compound & space group & method & TDDFT mean energy of the F-centre absorption band [eV] & lowest F-center absorption energy (TDDFT) [eV] & F-center band splitting (TDDFT) [eV] \\
\hline
RbLiS & P4/nmm & TDDFT on the F centre (PBE0, in an embedded cluster) & 2.55 & 2.36 & 0.28 \\
Rb$_{4}$OI$_{2}$ & I4/mmm & TDDFT on the F centre (PBE0, in an embedded cluster) & 1.89 & 1.824 & 0.20 \\